Computed values

HISS+SOC run on (001) AgS2 surface (Pa-3), 9.2 Å thick film (remark: doubtful: it includes the strain energy of another functional's geometry) finished: surface energy per unit area = 0.3 J/m²
DFT (PBEsol) run on (010) ordered In0.25Al0.75P surface (Cm), 7.9 Å thick film finished: CBM depth below vacuum = 3.9 eV
vdW-DF3-opt1 run on Mg2Rh (Cmcm) finished: DOS within ~0.2 eV of E_F = 0.284 states/eV per atom
DFT (r2SCAN) run on Ti8AlC4 (C2/m), neutral H at an interstitial site, 26-atom supercell finished: DOS within ~0.4 eV of E_F = 0.520 states/eV per atom
BLYP run on B2 NiMn (Pm-3m) finished: DOS within ~0.4 eV of E_F = 0.740 states/eV per atom, spin polarisation of the electronic states near the Fermi level = -51.84 %, maximum local spin moment = 3.564 μ_B
DFT (r2SCAN) run on V5RuSi2 (P-4m2), neutral vanadium vacancy defect (site 2 of 2), 32-atom supercell finished: mean outward relaxation of the nearest neighbours around the defect = 0.001 angstrom, maximum host-atom displacement Δr_max = 0.140 angstrom
DFT (r2SCAN) run on MnNi3 (P63/mmc) finished: length of lattice vector a = 5.041 angstrom, cell parameter along the c axis = 4.091 angstrom
DFT (PBEsol) run on Ca3LaZn8 (P3) finished: DOS within ~0.4 eV of E_F = 0.507 states/eV per atom
hybrid DFT (HSE06) run on GaNbO4 (C2/m) finished: average bond length from Ga to its 6 closest atoms = 1.992 angstrom
GAM run on (110) ordered MgS0.5Se0.5 surface (I-42d), 12.3 Å thick film finished: CBM depth below vacuum = 3.2 eV
DFT (r2SCAN) run on RuCoAl2 (P4mm) finished: DOS within ~0.4 eV of E_F = 0.520 states/eV per atom
DFT (PBEsol) run on Pb2SSe (Pmn21), (100) surface, 6.4 Å film finished: CBM depth below vacuum = 4.0 eV
vdW-DF2 run on Bi3Se4 (R-3m), Al dopant on a Bi site (site 2 of 2), substitution level 1/12 (remark: doubtful: it includes the strain energy of another functional's geometry) finished: substitution energy = -0.4 eV
hybrid DFT (HSE06) run on Ti (P6/mmm), W substituting for Ti (11-fold site), 1 in 48 finished: DOS within ~0.4 eV of E_F = 0.691 states/eV per atom
DFT (PBEsol) run on MnSeO4 (Cmcm) finished: maximum local spin moment = 4.002 μ_B; vs experimental value: ordered moment = 4.76 μB (α, NiSO4 type, for Mn, 5 K, neutron diffraction)
TM run on ordered Mg0.625Zn0.375 (C2/m), Sn dopant on a Zn site (next to 8 Mg and 4 Zn), substitution level 1/12 finished: DOS within ~0.4 eV of E_F = 0.346 states/eV per atom